DFT results

[the study of doping limits (r²SCAN+rVV10, against HSE06's band edges)] MgZn3Te4 (space group No. 215): CBM energy minus n-type Fermi-level pinning energy = 0.37 eV, p-type Fermi level limit above E_v = -0.28 eV
[the study of doping limits (r²SCAN, against HSE06's band edges)] Rb2HgSnS4 (space group No. 5): CBM energy minus n-type Fermi-level pinning energy = 0.778 eV
[the study of doping limits (r²SCAN+rVV10, against HSE06's band edges)] La3AgSiS7 (space group P63): CBM energy minus n-type Fermi-level pinning energy = 0.882 eV
[the study of doping limits (r²SCAN+rVV10, against HSE06's band edges)] PbGeS2 (space group No. 26): CBM energy minus n-type Fermi-level pinning energy = 0.339 eV
[the study of doping limits (r²SCAN, against HSE06's band edges)] beta-TeO3: CBM energy minus n-type Fermi-level pinning energy = -2.06 eV, p-type Fermi level limit above E_v = 1.03 eV
[the study of doping limits (r²SCAN+rVV10, against HSE06's band edges)] In2GeTe (space group No. 122): CBM energy minus n-type Fermi-level pinning energy = -0.41 eV, p-type Fermi level limit above E_v = 0.15 eV, doping limit (lesser of n-type and p-type) = -0.41 eV
[the study of doping limits (r²SCAN, against HSE06's band edges)] AgIn3Sb2Te2 (space group No. 115): CBM energy minus n-type Fermi-level pinning energy = -0.48 eV, p-type Fermi level limit above E_v = 0.20 eV, doping limit (lesser of n-type and p-type) = -0.48 eV
[the study of doping limits (r²SCAN, against HSE06's band edges)] wurtz-kesterite Cu2ZnSiS4: CBM energy minus n-type Fermi-level pinning energy = 1.67 eV, p-type Fermi level limit above E_v = 0.32 eV, larger of the doping-limit offsets E_C − E_lim(n) and E_lim(p) − E_V = 1.67 eV
[the study of doping limits (r²SCAN, against HSE06's band edges)] Cd2TeO5 (space group No. 15): CBM energy minus n-type Fermi-level pinning energy = -0.65 eV, p-type Fermi level limit above E_v = 1.53 eV, doping limit (lesser of n-type and p-type) = -0.65 eV
[the study of doping limits (r²SCAN+rVV10, against HSE06's band edges)] sulvanite-type Cu3TaTe4: CBM energy minus n-type Fermi-level pinning energy = 0.24 eV, p-type Fermi level limit above E_v = -0.29 eV
[the study of doping limits (r²SCAN, against HSE06's band edges)] Mg2ZnAs2 (space group No. 156): CBM energy minus n-type Fermi-level pinning energy = 0.20 eV, p-type Fermi level limit above E_v = -0.38 eV
[the study of doping limits (r²SCAN+rVV10, against HSE06's band edges)] BeSnSb2 (space group No. 122): CBM energy minus n-type Fermi-level pinning energy = -0.14 eV, p-type Fermi level limit above E_v = -0.35 eV
[the study of doping limits (r²SCAN, against HSE06's band edges)] In3GaO6 (space group No. 148): CBM energy minus n-type Fermi-level pinning energy = -1.77 eV, p-type Fermi level limit above E_v = 1.10 eV, doping limit (lesser of n-type and p-type) = -1.77 eV
[the study of doping limits (r²SCAN, against HSE06's band edges)] Na2TeO4 (space group No. 60): CBM energy minus n-type Fermi-level pinning energy = 0.45 eV
[the study of doping limits (r²SCAN, against HSE06's band edges)] cubic perovskite SrGeO3: CBM energy minus n-type Fermi-level pinning energy = -1.67 eV, p-type Fermi level limit above E_v = 0.95 eV
[the study of doping limits (r²SCAN, against HSE06's band edges)] Be2SnGeP4 (space group No. 82): CBM energy minus n-type Fermi-level pinning energy = 0.09 eV, p-type Fermi level limit above E_v = -0.11 eV
[the study of doping limits (r²SCAN, against HSE06's band edges)] HgCdTe2 (space group No. 160): CBM energy minus n-type Fermi-level pinning energy = -0.60 eV, p-type Fermi level limit above E_v = -0.22 eV
[the study of doping limits (r²SCAN, against HSE06's band edges)] BaZn(BO3)F (space group P-6): CBM energy minus n-type Fermi-level pinning energy = 1.45 eV, p-type Fermi level limit above E_v = 1.86 eV
[the study of doping limits (r²SCAN, against HSE06's band edges)] MgBe2As2 (space group No. 164): CBM energy minus n-type Fermi-level pinning energy = 0.30 eV, p-type Fermi level limit above E_v = -0.75 eV
[the study of doping limits (r²SCAN+rVV10, against HSE06's band edges)] In7AlSb8 (space group No. 216): CBM energy minus n-type Fermi-level pinning energy = -0.57 eV
[the study of doping limits (r²SCAN, against HSE06's band edges)] chalcopyrite CuAlS2 (space group No. 122): CBM energy minus n-type Fermi-level pinning energy = 1.47 eV, p-type Fermi level limit above E_v = -0.28 eV, larger of the doping-limit offsets E_C − E_lim(n) and E_lim(p) − E_V = 1.47 eV
[the study of doping limits (r²SCAN, against HSE06's band edges)] zircon (ZrSiO4): CBM energy minus n-type Fermi-level pinning energy = 0.28 eV, p-type Fermi level limit above E_v = 0.92 eV, doping limit (lesser of n-type and p-type) = 0.28 eV
[the study of doping limits (r²SCAN, against HSE06's band edges)] AgAlTe2 (space group No. 122): CBM energy minus n-type Fermi-level pinning energy = 0.92 eV, p-type Fermi level limit above E_v = -0.22 eV, doping limit (lesser of n-type and p-type) = -0.22 eV
[the study of doping limits (r²SCAN+rVV10, against HSE06's band edges)] Hg3ZnTe4 (space group No. 121): CBM energy minus n-type Fermi-level pinning energy = -0.31 eV, p-type Fermi level limit above E_v = -0.42 eV